{"formula": "ordered Mg0.2Hg0.4Zn0.4Se", "sg": "#119", "xc": "PBEsol", "conduction-band effective mass [m_e]": 0.04}
{"formula": "RbLiCdSe2", "sg": "#119", "xc": "M11-L", "conduction-band effective mass [m_e]": 0.27}